Computed values

| Formula | Space group | Theory | Remark | ΔE_mix vs. P-6m2 V₄AuAlB₂ and P-6m2 V₄AuSiB₂ [meV/atom] |
|---|---|---|---|---|
| V₈Au₂AlSiB₄ | Imm2, orthorhombic | vdW-DF3-opt1 | doubtful: it includes the strain energy of another functional's geometry | -3.523 |